Calculated properties

Calculations on a C atom (bonded to 2 H, O and C; one of 4 alike) of intact adsorbed Hf(OEt)4 on Si3N4(0001) (β phase, NH2: 6.0 nm⁻², NH: 6.0 nm⁻²) (coverage 0.67 per nm²) with r2SCAN+rVV10 yield a bond length C-H of 1.10 Å, a bond length C-O of 1.41 Å, a bond length C-C of 1.52 Å and a height above the adsorbate-free surface's top heavy atom of 2.3 Å.

Calculations on a C atom (in C2H6N; bonded to 3 H and N; one of 2 alike) of the adsorbed product of the step Ti(NMe2)4 → Ti(NMe2)3* + NMe2* on bare Ru(0001) slab (coverage 0.99 per nm²) with r2SCAN+rVV10 (remark: the product may have lower forms) yield a bond length C-H of 1.10 Å, a bond length C-N of 1.46 Å and a height above the adsorbate-free surface's top heavy atom of 2.7 Å.

Calculations on a C atom (in CH3Cl3MoO; bonded to 3 H and O) of the adsorbed product of the step O-MoCl4* + MeOH → O-MoCl3(OMe)* + HCl (earlier: MoCl5 binds at O-H and loses Cl as HCl) on α-cristobalite SiO2(101) surface with 4.9 single silanol groups per nm² (coverage 0.61 per nm²) with r2SCAN+rVV10 (remark: the product may have lower forms) yield a bond length C-H of 1.09 Å, a bond length C-O of 1.40 Å and a height above the adsorbate-free surface's top heavy atom of 2.7 Å.

With r2SCAN+rVV10, we obtain for a C atom (in CH3O3S; bonded to 3 H and S) of the adsorbed product of the step OH* + MeSO3H → O3SMe* + H2O on hydroxylated (-111) surface of monoclinic HfO2 with 2.3 terminal and 2.3 bridging OH groups per nm² (coverage 0.76 per nm²) (remark: the product may have lower forms) a bond length C-H of 1.09 Å, a bond length C-S of 1.76 Å and a height above the adsorbate-free surface's top heavy atom of 2.4 Å.

Calculations on a C atom (in C12H27HfO3; bonded to 3 H and C; one of 9 alike) of the adsorbed product of the step O-H* + Hf(OtBu)4 → O-Hf(OtBu)3* + tBuOH on hydroxylated α-Al2O3(0001) (15.3 bridging OH/nm²) (coverage 0.73 per nm²) with r2SCAN+rVV10 (remark: the product may have lower forms) yield a bond length C-H of 1.09 Å, a bond length C-C of 1.53 Å and a height above the adsorbate-free surface's top heavy atom of 3.2 Å.

Calculations on a C atom (in C4H10Ga; bonded to 2 H, C and Ga) of reacted GaEt3 (split into C4H10Ga (on Mo) and C2H5 (on Mo)) on bare Mo(110) slab (coverage 0.89 per nm²) with r2SCAN+rVV10 (remark: other products may be lower) yield a bond length C-H of 1.09 Å, a bond length C-C of 1.53 Å, a bond length C-Ga of 1.99 Å and a height above the adsorbate-free surface's top heavy atom of 3.9 Å.

With r2SCAN+rVV10, we obtain for a C atom (bonded to H, C and N; one of 2 alike) of intact adsorbed 1,3-dimethylimidazol-2-ylidene on Si(100)-(2×1) with two Cl atoms per dimer, one at each end (coverage 0.85 per nm²) (remark: a bond of the surface opens) a bond length C-H of 1.08 Å, a bond length C-C of 1.36 Å, a bond length C-N of 1.37 Å and a height above the adsorbate-free surface's top heavy atom of 2.2 Å.

Calculations on a C atom (bonded to 2 H, O and C; one of 4 alike) of gaseous tetraethoxysilane (Si(OEt)4) (isolated molecule) with r2SCAN+rVV10 yield a bond length C-H of 1.09 Å, a bond length C-O of 1.43 Å and a bond length C-C of 1.51 Å.

With r2SCAN+rVV10, we obtain for a C atom (bonded to H and 2 C, and to Ir of the surface; one of 6 alike) of intact adsorbed benzene on bare Ir(111) slab (coverage 0.98 per nm²) a bond length C-H of 1.09 Å, a shortest bond length C-C of 1.43 Å, a longest bond length C-C of 1.47 Å, a bond length C-Ir (to the surface) of 2.19 Å and a height above the adsorbate-free surface's top heavy atom of 2.2 Å.

With r2SCAN+rVV10, we obtain for a C atom (bonded to 3 H and S) of intact adsorbed MeSH on bare Cu(111) slab (coverage 1.14 per nm²) a bond length C-H of 1.09 Å, a bond length C-S of 1.82 Å and a height above the adsorbate-free surface's top heavy atom of 3.2 Å.

With r2SCAN+rVV10, we obtain for a C atom (in C2H5; bonded to 3 H and C) of reacted AlEt3 (split into C4H10Al (on Ge) and C2H5 (on Si)) on Si0.5Ge0.5(100)-(2×1), with one H on each dimer atom (coverage 0.82 per nm²) (remark: one random arrangement of the alloy; other products may be lower) a bond length C-H of 1.09 Å, a bond length C-C of 1.53 Å and a height above the adsorbate-free surface's top heavy atom of 2.8 Å.

With r2SCAN+rVV10, we obtain for a C atom (in C2H6ClSi; bonded to 3 H and Si; one of 2 alike) of reacted SiMe2Cl2 (split into C2H6ClSi (on Rh) and Cl (on Rh)) on bare Rh(111) slab (coverage 1.01 per nm²) (remark: other products may be lower) a bond length C-H of 1.09 Å, a bond length C-Si of 1.87 Å and a height above the adsorbate-free surface's top heavy atom of 3.5 Å.

With r2SCAN+rVV10, we obtain for a C atom (bonded to H, O and C, and to Ti of the surface) of intact adsorbed butanal on clean TiN(100) surface (coverage 0.86 per nm²) a bond length C-H of 1.11 Å, a bond length C-O of 1.43 Å, a bond length C-C of 1.52 Å, a bond length C-Ti (to the surface) of 2.26 Å and a height above the adsorbate-free surface's top heavy atom of 2.1 Å.

With r2SCAN+rVV10, we obtain for a C atom (bonded to 3 H and C) of intact adsorbed BuSH on clean Si-Co-Si trilayer-terminated CoSi2(111) (coverage 0.91 per nm²) a bond length C-H of 1.09 Å, a bond length C-C of 1.52 Å and a height above the adsorbate-free surface's top heavy atom of 4.2 Å.

Calculations on a C atom (in C2H6N; bonded to 3 H and N) of the adsorbed product of the step SiMe3(NMe2) → SiMe3* + NMe2* on clean h-La2O3(0001) surface (coverage 0.83 per nm²) with r2SCAN+rVV10 (remark: the product may have lower forms) yield a bond length C-H of 1.10 Å, a bond length C-N of 1.45 Å and a height above the adsorbate-free surface's top heavy atom of 2.3 Å.

Calculations on a C atom (in CH3; bonded to 3 H, and to Si of the surface) of reacted AlMe2(OiPr) (split into C4H10AlO (on Ni and Si) and CH3 (on Si)) on bare NiSi(010), in the setting Pnma, whose b is the shortest axis (coverage 0.44 per nm²) with r2SCAN+rVV10 (remark: the thin slab distorts; the surface is metastable, as it has a lower form; other products may be lower) yield a bond length C-H of 1.09 Å, a bond length C-Si (to the surface) of 1.89 Å and a height above the adsorbate-free surface's top heavy atom of 1.9 Å.